Compound, Symmetry, System, Method, Remark, Result
NaAgYInI₆, R3, "(0001) biaxial strain, ε = +2%", rev-vdW-DF2, -, theoretical E_g^dir 2.434 eV
BaNi₃, R-3m, -, AM05+U+SOC, -, density of states N(E) averaged over approximately E_F ± 0.2 eV 0.930 states/eV per atom
Ti3MoNi2, P4/mmm, -, PET-OMat-S (machine-learned potential), -, atomic volume 14 Å^3/atom
Ta₂AgCl₁₂, P-1, -, r2SCAN+D3(BJ), -, lattice parameter a 6.240 Å; lattice constant b 6.553 Å; c 10.73 Å; mass per unit volume 3.916 g cm⁻³; avg. NN distance r_NN 2.361 Å; average distance from Ta to its 6 nearest neighbors 2.366 Å
AlBiS2, P2/c, -, PBEsol, -, ΔE_f -0.8 eV/atom
VZn₃, P6₃/mmc, -, HSEsol, -, density of states N(E) averaged over approximately E_F ± 0.2 eV 0.237 states/eV per atom; spin polarization around the Fermi energy -22.78 %; highest spin magnetic moment among all atomic sites 1.574 μB
NiAgIn4, P4/mmm, at 3 GPa, LDA, -, density of states N(E) averaged over approximately E_F ± 0.2 eV 0.371 states/eV per atom
Cs4TlI4Cl, I4, -, r2SCAN, -, atomic volume 54 Å^3/atom
CdAlSbSe, R3m, -, HSE06, -, lattice parameter a 4.352 Å; c 21.25 Å; mass per unit volume 4.863 g cm⁻³; avg. NN distance r_NN 2.556 Å; shortest Al–neighbor distance in the first coordination shell 2.431 Å; first-shell Al bond distance (max.) 2.657 Å
SrZrPd₂, P4/mmm, -, AM05, without LO-TO splitting, highest Γ-point phonon frequency 185 cm⁻¹
Ba₂SrO₃, Cmcm, -, r2SCAN+D3(BJ)+SOC, -, atomic volume 19 Å^3/atom
GaAl₂BSb₄, Pmm2, -, PET-OMat-S (machine-learned potential), -, bulk modulus 54 GPa
AuInTe2, P1, -0.8% biaxial strain in the (001) plane, HSE06, -, atomic volume 33 Å^3/atom
ZrNb₄, C2/m, -, PET-OMat-S (machine-learned potential), -, bulk modulus 139 GPa
dolomite-type BaB2TiO6, R-3, -, r2SCANh, -, theoretical E_g^dir 3.932 eV
LaPtSb, F-43m, -, PBEsol, -, lowest zone-center optical phonon frequency (negative if imaginary) 92.33 cm⁻¹; average κ_L at room temperature 1.274 W m-1 K-1; average κ_L at room temperature (isotopically pure) 1.275 W m-1 K-1
Ca2MgSe3, P-3m1, -, vdW-DF3-opt2, -, ΔE_f -1.8 eV/atom
BaBiPO₆, P312, -, HSE06, -, theoretical E_g^dir 3.029 eV
Ti₂Se₃, R-3c, "biaxially strained by +1% in the (0001) plane, cell otherwise fixed", BLYP, -, density of states N(E) averaged over approximately E_F ± 0.2 eV 0.733 states/eV per atom
AlB₂P₃, P3m1, same cell size and shape as AlB₂As₃, r2SCAN, -, avg. NN distance r_NN 2.109 Å; average first-shell bond length around the P site 2.187 Å
LiAlTe2, P-3m1, -, r2SCAN, -, mass per unit volume 4.947 g cm⁻³; avg. NN distance r_NN 2.855 Å; lattice parameter a 4.042 Å; c 6.859 Å; avg. NN distance at the Te site (6 neighbors) 2.898 Å
KRb₂BiF₆, R3, -, SCAN+rVV10, doubtful: the cell and its end members may not have kept one structure, mixing energy relative to Rb₃BiF₆ and K₃BiF₆ in the R3 structure 4.706 meV atom⁻¹
K₅H₄F, R-3m, -, r2SCAN0, -, theoretical electronic band gap 5.5 eV
AuCu2Zn, I-4m2, -, r2SCAN, "doubtful: differences from other cells or methods may come from unequal k-meshes, smearings or other settings", lowest zone-center optical phonon frequency (negative if imaginary) 92.83 cm⁻¹
TiNb₂AlC₂, P3m1, -, r2SCAN, -, theoretical electronic band gap 0.0 eV
PbHg2MgTe4, I-4, -, LDA, -, stiffness matrix element C13 41.69 GPa; stiffness matrix element C33 50.45 GPa; stiffness matrix element C44 3.35 GPa; Hill-averaged Poisson ratio 0.451
BaO3, Aea2, at 7.5 GPa, MACE-MPA-0 (machine-learned potential), doubtful: it relaxed to a cell whose proportions differ from the given one's by over 8%, lowest zone-center optical phonon frequency (negative if imaginary) 26.41 cm⁻¹
tetragonal GeS₂, I-42d, -, PBEsol on HSE06 bands + SOC, -, "spherically averaged electron mobility μ_n (300 K) 19.55 cm²/(V s); in-plane (basal) electron mobility at room temperature 16.55 cm²/(V s); electron mobility parallel to c at room temperature 25.55 cm²/(V s); hole mobility at room temperature averaged over x, y and z 33.64 cm²/(V s); basal-plane hole mobility at room temperature 28.50 cm²/(V s); hole drift mobility μ_p (∥ c, T = 300 K) 43.92 cm²/(V s)"
Sn₃Ge₈Si, P3m1, -, PBEsol, -, lowest zone-center optical phonon frequency (negative if imaginary) 31.62 cm⁻¹
CdP₂, I4₁22, -, RPA@r2SCAN, -, ΔE_f -0.1 eV/atom
CsRbAu2Te2Se4, C2, "+1% uniaxial strain along [100], other dimensions held", r2SCAN, -, avg. NN distance r_NN 2.690 Å; shortest Rb–neighbor distance in the first coordination shell 3.557 Å; first-shell Rb bond distance (max.) 4.003 Å
WTiN, C2/m, -, HSE06, -, density of states N(E) averaged over approximately E_F ± 0.2 eV 0.414 states/eV per atom